DFT results

Ac2Cs2Se6Zr (C2/m, monoclinic), antisite Zr on the Ac sublattice
functional: r2SCAN+rVV10 with HSE06 band edges
remark: further charges may be stable
charge-state transition level (+/0) referenced to the VBM: 2.20 eV
charge-state transition level (+/0) under the CBM: 0.48 eV

La3GaO6 (Cmc21), Dy on La's site, site 8b at 0.19 0.39 0.04
functional: r2SCAN with HSE06 band edges
remark: further charges may be stable; 4f levels left out
charge-state transition level (2+/+) referenced to the VBM: 0.71 eV
charge-state transition level (2+/+) under the CBM: 4.77 eV
charge-state transition level (+/0) referenced to the VBM: 0.80 eV
charge-state transition level (+/0) under the CBM: 4.68 eV

BaF6SrV (P-31c, trigonal), (10-10) surface plane, terminated by Sr (out of SrVF2) over 2 F, VF2 (out of SrVF2) and 2 F
functional: r2SCAN+U
γ_surf: 0.70 J m-2

YCo2In (Pmma), neutral In vacancy, In-rich
functional: r2SCAN
E_f: 1.74 eV